{"compound": "Cu4Ge3O8", "space_group": "R-3m", "method": "DFT (r2SCAN)", "cell volume per atom [Å^3/atom]": 10.9}
{"compound": "MgCdSi2As4", "space_group": "I-4", "method": "DFT (r2SCAN)", "D_calc [g/cm³]": 4.32, "formation energy with respect to competing phases [meV/atom]": -2, "cohesive energy [eV/atom]": 3.26}